Formula & System & Method & Remark & Result \\
\hline
reactant adduct in the vapor-phase protolysis step PtF5I + HI → PtF4I2 + HF & triplet & ωB97X-D3(BJ) & - & d(H–F) for the bond formed by the reaction 2.64 Å; MBO of the H–F bond that forms in the reaction 0.00 \\
reactant adduct in the vapor-phase protolysis step Rh(NH2)F5 + NH3 → Rh(NH2)2F4 + HF & doublet & ωB97X-D3(BJ) & spin-contaminated & d(H–F) for the bond formed by the reaction 1.85 Å; MBO of the H–F bond that forms in the reaction 0.07 \\
reactant complex (RC) for PtF6 + CH3CH(CH3)OH → Pt(CH3CH(CH3)O)F5 + HF (protolysis, gas phase) & triplet & ωB97X-D3(BJ) & - & d(H–F) for the bond formed by the reaction 1.19 Å; MBO of the H–F bond that forms in the reaction 0.44 \\
post-reactive complex in the gas-phase reaction of PtF6 with HBr to give PtBrF5 and HF & triplet & ωB97X-D3(BJ) & - & d(H–F) for the bond formed by the reaction 0.97 Å; MBO of the H–F bond that forms in the reaction 0.83 \\
the transition state of the gas-phase protolysis TiF4 + CH3CH2OH → Ti(CH3CH2O)F3 + HF & singlet path & ωB97X-D3(BJ) & - & bond-forming H···F distance 1.12 Å; H–F Mayer bond order (forming bond) 0.52 \\
reactant complex (RC) for HfF4 + CH3C(O)OH → Hf(CH3C(O)O)F3 + HF (protolysis, gas phase) & singlet & ωB97X-D3(BJ) & - & d(H–F) for the bond formed by the reaction 1.63 Å; MBO of the H–F bond that forms in the reaction 0.11 \\
post-reactive complex in the gas-phase reaction of InCl2F with HCl to give InCl3 and HF & singlet & ωB97X-D3(BJ) & - & d(H–F) for the bond formed by the reaction 0.95 Å; MBO of the H–F bond that forms in the reaction 0.89 \\
transition state of the gas-phase protolysis MoO2F2 + HN(CH3)2 → MoO2(N(CH3)2)F + HF & singlet path & ωB97X-D3(BJ) & - & bond-forming H···F distance 1.04 Å; H–F Mayer bond order (forming bond) 0.70 \\